Q: What does MS1 give for rhombohedral KIBr2 in R-3m, No. 166?
A: The enthalpy of formation is -1.04 eV/atom.